First-principles data

Q: What does mBEEF give for neutral platinum on the silicon site (Pt_Si) in PtSiTi (P6₃mc, hexagonal) (supercell of 36 atoms)?
A: The DOS within ~0.4 eV of EF is 0.413 states/eV per atom.

Q: What does N12 give for a lithium dopant on a zinc site (Li_Zn) (site 2 of 3) in AlAu₃Sr₂Zn₄ (C222, orthorhombic) (1 out of 12)?
A: The DOS within ~0.4 eV of EF is 0.426 states/eV per atom.

Task: estimate the r2SCAN+rVV10+SOC result for Hf₅In₂Nb (C2/m, monoclinic).
Answer: DOS within ~0.4 eV of EF 0.818 states/eV per atom

Q: What does AM05 give for a neutral O interstitial in Hf3Zr3CN5 (Pmm2) (24-atom cell)?
A: The DOS within ~0.4 eV of EF is 0.242 states/eV per atom.

Q: What does r2SCAN+rVV10 give for a neutral Nb interstitial in PdNb2Se6 (C2/m) (27-atom cell)?
A: The DOS within ~0.4 eV of EF is 0.305 states/eV per atom.

Task: estimate the HSE06 result for a neutral O interstitial in BaZn2Si2 (I4/mmm) (25-atom cell).
Answer: DOS within ~0.4 eV of EF 0.183 states/eV per atom

Q: What does r2SCAN give for a lanthanum dopant on a barium site (La_Ba) in Ba₂InO₆W (Fm3̄m, cubic) (1 out of 8) (remark: doubtful: the average over energy may be far from the value at the Fermi level itself, and can even change the other way)?
A: The DOS within ~0.4 eV of EF is 0.595 states/eV per atom.

Task: estimate the PBEsol result for a gallium dopant on a zinc site (Ga_Zn) (site 1 of 2) in Ag₆SnZn₆ (C2/m, monoclinic) (1 out of 12).
Answer: DOS within ~0.4 eV of EF 0.256 states/eV per atom

Task: estimate the mBEEF result for P substituting for C (site 3 of 7) in Hf2Ta3V2C7 (R3m) (14.3% P).
Answer: DOS within ~0.4 eV of EF 0.443 states/eV per atom

Task: estimate the PBEsol result for a neutral vacant aluminum site (Va_Al) in AlGe₂Ni₉ (P4/mmm, tetragonal) (supercell of 48 atoms).
Answer: DOS within ~0.4 eV of EF 0.940 states/eV per atom, spin polarisation of the electronic states near the Fermi level -18.79 %, total spin moment ms of the cell 6.045 μB and maximum atom-resolved spin moment 0.330 μB

Task: estimate the PBEsol result for a neutral Mn vacancy in MnPdNi2 (P4/mmm) (32-atom cell).
Answer: DOS within ~0.4 eV of EF 1.238 states/eV per atom, spin polarisation of the electronic states near the Fermi level 1.03 %, total spin moment ms of the cell 34.86 μB and maximum atom-resolved spin moment 3.500 μB

Task: estimate the rev-vdW-DF2 result for a chromium dopant on a molybdenum site (Cr_Mo) in β-Mn-type Al₂CMo₃ (1 out of 12).
Answer: DOS within ~0.4 eV of EF 0.657 states/eV per atom, spin polarisation of the electronic states near the Fermi level 5.24 %, total spin moment ms of the cell 1.517 μB and maximum atom-resolved spin moment 1.390 μB